With r2SCAN+rVV10, we obtain for polar o-HfO₂ with 18.8% of the cations replaced by Tb and 4.69% of the O sites left vacant as compensation (zero stress, one Hf₂₆Tb₆O₆₁ special quasirandom structure (SQS)) (remark: the polar phase is strongly distorted) an average Born effective charge of Tb of 3.97 e, an average Born effective charge of Hf of 5.14 e and an average Born effective charge of O of -2.58 e.